DFT results

[RPBE] Zn-decorated (213̄1) twin boundary of hcp-Ru, solute coverage 1.07 atoms/nm² (remark: the same calculation in r2SCAN missed its lab check): most negative segregation energy among the sites, from the most stable site in bulk Ru (negative = attractive) = -0.62 eV